DFT results

[r2SCAN meta-GGA] orthorhombic C2H8N6O2 [Pna21, #33]: r2SCAN band gap without spin-orbit coupling = 5.63 eV
[r2SCAN meta-GGA] monoclinic Mg2AsPO7 [Cm, #8]: r2SCAN band gap without spin-orbit coupling = 4.99 eV